Co-Ni-Sn compound Co3Ni4Sn4 (space group P3m1) by DFT (LDA) → DOS within ~0.4 eV of EF 0.931 states/eV per atom, maximum spin magnetic moment on a single atom 0.000 μB
MgNi4S6 (magnesium nickel sulfide) (space group R-3) by DFT (PBEsol) → DOS within ~0.4 eV of EF 0.586 states/eV per atom
HfZrCrN3 (hafnium zirconium chromium nitride) (space group P3m1), N_i[0], 36 atoms/cell by DFT (PBE) → DOS within ~0.4 eV of EF 0.284 states/eV per atom, spin polarization ratio near the Fermi energy 9.38 %, net spin magnetization integrated over the cell 0.826 μB, maximum spin magnetic moment on a single atom 2.087 μB
In4CN3 (space group Pm-3m), N_C[0], 32 atoms/cell by DFT (PBEsol) → DOS within ~0.4 eV of EF 0.287 states/eV per atom
MoVS4 (space group P-6m2), Fe substituting for V, 1 in 4 by PBE+D3(BJ) → DOS within ~0.4 eV of EF 0.159 states/eV per atom, maximum spin magnetic moment on a single atom 0.000 μB, spin polarization ratio near the Fermi energy -3.72 %
nickel monoarsenide (space group Cm), Si_As (site 2 of 2), substituted fraction x = 1/18 by DFT (LDA) → DOS within ~0.4 eV of EF 0.499 states/eV per atom
VPtSi (space group F-43m) by r2SCAN+rVV10 → DOS within ~0.4 eV of EF 0.666 states/eV per atom, spin polarization ratio near the Fermi energy 99.14 %, maximum spin magnetic moment on a single atom 1.112 μB
SnMo6S8 Chevrel phase by DFT (r2SCAN) (remark: doubtful) → DOS within ~0.4 eV of EF 0.473 states/eV per atom
Au-Cu-Sn compound Au2CuSn (space group P4mm) by DFT (PBEsol) → DOS within ~0.4 eV of EF 0.283 states/eV per atom
NbWTe4 (niobium tungsten telluride) (space group P-6m2), V_Nb[0], 24 atoms/cell by DFT (LDA) → DOS within ~0.4 eV of EF 0.338 states/eV per atom
La4Mn3Co5Ge4 (space group R3m) by DFT (LDA) → DOS within ~0.4 eV of EF 0.875 states/eV per atom, spin polarization ratio near the Fermi energy -2.24 %, maximum spin magnetic moment on a single atom 1.711 μB, alloy formation enthalpy from the R-3m parent compounds LaCo2Ge and LaMn2Ge 20.38 meV per atom
beta-cobalt metal, Zn_Co, substituted fraction x = 1/27 by RPBE → DOS within ~0.4 eV of EF 1.071 states/eV per atom, spin polarization ratio near the Fermi energy -61.34 %, net spin magnetization integrated over the cell 40.83 μB, maximum spin magnetic moment on a single atom 1.646 μB
W2NbCrN4 (tungsten niobium chromium nitride) (space group P3m1) by rev-vdW-DF2 → DOS within ~0.4 eV of EF 0.484 states/eV per atom
Ti3TlC (titanium thallium carbide) (space group Pm-3m), V_Tl[0], 35 atoms/cell by DFT (PBEsol) → DOS within ~0.4 eV of EF 0.834 states/eV per atom
WVS4 (space group P-6m2), Br substituting for S (next to 3 V), 25% Br by DFT (LDA) (remark: doubtful: the average over energy may be far from the value at the Fermi level itself, and can even change the other way) → DOS within ~0.4 eV of EF 0.131 states/eV per atom
Pt3NiSi4 (platinum nickel silicide) (space group Pm), Sb_Si (next to 2 Ni, 4 Pt and 2 Si), dopant: Sb, 12.5% by PW91 → DOS within ~0.4 eV of EF 0.298 states/eV per atom
Ru-Rh compound Ru11Rh (space group Amm2), V_Ru[0] (site 8 of 8), 36 atoms/cell by r2SCAN+D3(BJ)-ATM → DOS within ~0.4 eV of EF 0.867 states/eV per atom
NbZr2CN2 (space group Imm2), O_N (site 1 of 2), dopant: O, 25% by r2SCAN+rVV10 → DOS within ~0.4 eV of EF 0.387 states/eV per atom
Pd2Ni2GeSi3 (space group Pm) by DFT (LDA) → DOS within ~0.4 eV of EF 0.292 states/eV per atom
Heusler Co2FeGe, Ni_Co, substituted fraction x = 1/16 by DFT (PBE) → DOS within ~0.4 eV of EF 0.774 states/eV per atom, spin polarization ratio near the Fermi energy -46.57 %, net spin magnetization integrated over the cell 43.2 μB, maximum spin magnetic moment on a single atom 2.869 μB
vanadium(IV) oxide(R) by DFT (PBEsol) → DOS within ~0.4 eV of EF 0.537 states/eV per atom, spin polarization ratio near the Fermi energy 71.58 %, maximum spin magnetic moment on a single atom 1.016 μB
TaWS4 (space group P-6m2) by vdW-DF → DOS within ~0.4 eV of EF 0.335 states/eV per atom
ScTiC2 (space group R-3m), Hf substituting for Sc, 25% Hf by DFT (r2SCAN) → DOS within ~0.4 eV of EF 0.336 states/eV per atom
titanium monoaluminide (space group P-6m2) by WC → DOS within ~0.4 eV of EF 1.089 states/eV per atom
calcium pernitride (space group I4/mmm), C_N, dopant: C, 25% by DFT (PBE) → DOS within ~0.4 eV of EF 0.369 states/eV per atom
Zr2TiMoSi4 (zirconium titanium molybdenum silicide) (space group Pm) by DFT (r2SCAN) → DOS within ~0.4 eV of EF 0.504 states/eV per atom
Ti-Nb-Co compound TiNbCo4 (space group F-43m), Ti_Co[0], 24 atoms/cell by DFT (PBE) → DOS within ~0.4 eV of EF 1.439 states/eV per atom, spin polarization ratio near the Fermi energy -0.94 %
SnGe3 (tin germanide) (space group P-4m2) by DFT (PBEsol) → DOS within ~0.4 eV of EF 0.069 states/eV per atom
Sn4S5Te3 (space group Cm), Al_Sn (site 4 of 4), dopant: Al, 12.5% by PBE+D3(BJ) → DOS within ~0.4 eV of EF 0.247 states/eV per atom
Ag-Cu-Sn compound AgCu5Sn2 (space group Pmm2) by vdW-DF-C09 → DOS within ~0.4 eV of EF 0.252 states/eV per atom
TaWMo2S8 (space group Pmm2), neutral Ta-on-Mo antisite (site 1 of 2), 24-atom cell by DFT (LDA) → DOS within ~0.4 eV of EF 0.311 states/eV per atom
W2MoReS8 (tungsten molybdenum rhenium sulfide), 2D slab by DFT (r2SCAN) (remark: doubtful: a missing or small moment may come from starting with too little spin, or none) → DOS within ~0.4 eV of EF 0.353 states/eV per atom